{"formula": "Na3Cu2F5", "sg": "I4/mmm", "case": "(110) surface, 4.8 Å film", "xc": "GGA-PBEsol", "surface energy [J/m2]": 0.09}
{"formula": "Co1 Ni1 Pd2", "sg": "Pmm2", "case": "(110) surface plane, 10.6-Å-thick slab", "xc": "EAM (force field)", "surface energy [J/m2]": 1.59}